DFT results

According to r²SCAN on HSE06 geometries, Ga on Si's site next to interstitial C in 4H-SiC in P63mc (4H polytype, charge 0, spin 1/2, on the quasi-cubic site of Si, about Cs symmetry, nucleus: C with 1 C at 1.28 Å, 2 Si at 1.80 to 1.97 Å and 1 Ga at 2.20 Å, part of the defect and with the most spin, mean of 2 alike) has an atomic spin population (Voronoi partitioning) of 0.284 electrons.
At the PBEsol on HSE06 geometries level, a Li–Li defect pair (Li_Al–Li_Al) in wurtzite aluminum nitride (charge -1, spin 1/2, about C1 symmetry, nucleus: Al with 4 N at 1.85 to 1.95 Å, 1.95 Å from the atom with the most spin) (remark: the ground state is unsure; the isotropic part lacks core polarization) shows an isotropic ²⁷Al HFCC of -7.30 MHz and a ²⁷Al anisotropic hyperfine constant b (A∥ = a + 2b) of 1.74 MHz.
According to r2SCAN, a K–Y defect pair (K_Sn–Y_Sn) in tetragonal stannous oxide (in the q = 0 charge state) (remark: such values missed their lab check) has an initial-state O 1s core-level shift ΔEB with respect to the perfect crystal for the atom at 1.5 Å from the defect centre of -0.68 eV, an initial-state O 1s core-level shift ΔEB with respect to the perfect crystal for the atom at 1.6 Å from the defect centre of -0.64 eV, an average change in oxygen 1s binding energy from its perfect-crystal value for 2 atoms 3.1 Å from the defect center (initial-state approximation) of -0.29 eV and an average change in oxygen 1s binding energy from its perfect-crystal value for 2 atoms 3.2 Å from the defect center (initial-state approximation) of -0.57 eV.
According to r2SCAN, a Zn atom (bonded to 4 O; 3.76 Å from the defect) at an O vacancy holding one H (charge -1; as H on metal; the missing O was bonded to 3 In and 1 Zn; nearest metals In at 2.0 Å, In at 2.0 Å, Zn at 2.3 Å, In at 2.5 Å and In at 3.7 Å) in amorphous multicomponent oxide with In, Ga and Zn cations in a mole ratio of 5:1:3 (remark: not checked against measurements; a learned potential made the glass; it may ionize in a larger cell; metals trap two of the electrons, and in HSE06 such forms are almost never as stable as charge +1; without the cell's charged background, about 0.2 eV higher per unit of positive charge; with the core hole its sign may differ) has an initial-state chemical shift of the Zn 1s binding energy from its mean in the defect-free film of 0.03 eV and an initial-state Zn 1s core-level binding energy shift relative to the same atom in the defect-free structure of 0.02 eV.
At the HSE06 level, a Hf–vacancy defect pair (Hf_La–V_La) in hexagonal lanthana (charge -1, spin 1/2, about C1 symmetry, nucleus: La with 7 O at 2.32 to 2.89 Å, 2.65 Å from the atom with the most spin) (remark: this charge is never the stable one; not fully relaxed) shows an atomic spin population (Voronoi partitioning) of -0.003 electrons and a d-orbital spin population in the atom's PAW sphere of -0.001 electrons.
At the optB88-vdW//rev-vdW-DF2 level, (CH₃)₃CNH₂ adsorbed on Ru(0001) precovered with 2,3-dimethylbutadiene at 1.3 molecules per nm² (1.59 nm² cell, dmbd: 2,3-dimethylbutadiene) (remark: the same calculation in rev-vdW-DF2 missed its lab check on clean surfaces) shows a surface binding energy of the adsorbate, Eb (negative if bound) of -1.24 eV.
According to HSE06, Lu on Hf's site next to W on Hf's site in monoclinic HfO2 in P21/c (charge 0, spin 1/2, about C1 symmetry, nucleus: Lu with 7 O at 2.14 to 2.33 Å, part of the defect, 3.3 Å from the atom with the most spin) (remark: the isotropic part lacks core polarization) has an A_iso(¹⁷⁵Lu) of 30.1 MHz and an anisotropic ¹⁷⁵Lu hyperfine constant b (A∥ = a + 2b) of 1.54 MHz.
According to PBEsol, randomly distributed Mg_Al substitutional defects in scandium trialuminide in Pm-3m (8% of Al sites, equivalent to 5.8 per 100 total lattice sites) has an atomic RMSD from ideal lattice sites of 0.03 angstrom and a greatest principal strain in any simulation cell with respect to the perfect crystal of equal volume, uncertain by ≤2 points of 0.1 %.
According to harmonic transition-state theory on r²SCAN+rVV10//rev-vdW-DF2, MoOCl₄* dissociation to MoCl₄* + O* on Zn/Mo(110) with 14.3 Zn atoms/nm² (cell cross-section 1.12 nm^2) (remark: the same calculation in rev-vdW-DF2 missed its lab check on clean surfaces' barriers; only an estimate, as no saddle converged; may be too fast, as any rise to the separated fragments isn't counted) has a log10 kf(200 °C) in s⁻¹ of -0.3, a log10 kf(300 °C) in s⁻¹ of 2.0, a log10 kf(400 °C) in s⁻¹ of 3.6 and a log10 of the reactive sticking coefficient at 300 °C of 0.0.
According to HSE06, a N–vacancy defect pair (N_O–V_Zn) in zincite (zinc(II) oxide) (N↑ − N↓ equivalent to 0 μB at q = +3 and 1 μB at q = +2, higher-lying local minimum at q = +2) (remark: it has rearranged away from the named sites; the same atoms are lower as another defect; one charge is never the lowest (negative U); from an extrapolated curve; such barriers missed their lab check, and real ones can be far lower) has an electron capture barrier Eb (classical, CCD, initial charge state q = +3) of 0.01 eV, an Eb (Marcus), electron capture, q = +3 of 0.01 eV and a Marcus-theory energy barrier to hole capture, initial charge +2 of 0.00 eV.
At the HSE06 level, Ba replacing Hf (Ba_Hf) in HZO in P2₁ (chemically ordered alloy) (remark: this charge state isn't settled) shows a d_min(Ba–O), q = -2 of 2.31 angstrom and a Ba dopant offset from the lattice site at q = -2 of 0.17 angstrom.
According to PBEsol ΔSCF on r²SCAN+rVV10 geometries, a C atom (in C2F3O2; bonded to 3 F and C) of reacted CF3COOH (split into C2F3O2 (on Zr) and H (on O)) on ZrO₂(-111) (monoclinic, clean surface) (adsorption density 0.75 nm⁻²) (remark: its lab check passed, but had no case like this; other products may be lower) has a binding energy Eb of the carbon 1s level with respect to the vacuum level of the surface without adsorbates (calibrated to one measured line) of 297.12 eV.
At the r²SCAN+rVV10//rev-vdW-DF2 level, the reaction CH3CH2I* → CH2CH2I* + H* on Rh(111) precovered with 1.3 hfac per nm² (1.57 nm² cell, hfac: hexafluoroacetylacetonate) (remark: the same calculation in rev-vdW-DF2 missed its lab check on clean surfaces' barriers; the slab's lower magnetic state isn't used; further bonds break past the saddle) shows an ETS − EIS, with the adsorbed reactant as initial state of 0.75 eV.
At the r²SCAN ΔSCF on r²SCAN+rVV10 geometries level, a C atom (in a molecule with no bond to the surface; bonded to 3 H and C; C-C 1.52 Å) of intact adsorbed Zr(NEtMe)4 on α-cristobalite SiO₂(101) slab with single (Q3) silanols at a coverage of 4.9 nm⁻² (adsorption density 0.61 nm⁻²) (remark: its lab check passed, but had no case like this; at best metastable, as a reacted form is lower) shows a binding energy Eb of the carbon 1s level with respect to the vacuum level of the surface without adsorbates (calibrated to one measured line) of 290.49 eV.
According to RPBE, a regular Si-O bond near the Si₄O₅N₂/Si(001) interface (1.4 Å into the amorphous Si4O5N2 from interface 1, total charge 0, reaction: among the atoms of Si-O + HF, a step that breaks F-H and forms Si-F and O-H) (remark: one path at one site in one model; not checked against measurements) has an initial-state energy, EIS, with the lone neutral site and HF in the gas phase as the energy zero of -0.14 eV and an energy of the reaction-path end point relative to the neutral site and HF at infinite separation of 0.89 eV.
According to LAK on r²SCAN geometries, a Ga atom (bonded to 6 O; 3.74 Å from the defect) at an O vacancy holding two H (charge +2; as one H on metal and a hydroxyl; the missing O was bonded to 2 In and 2 Ga; nearest metals Ga at 1.9 Å, In at 2.2 Å, In at 2.3 Å, Ga at 3.3 Å and Ga at 3.5 Å) in amorphous In-Ga oxide (In:Ga = 2:1) (remark: such values missed their lab check; a learned potential made the glass) has a ⁷¹Ga C_Q of -20.5 MHz.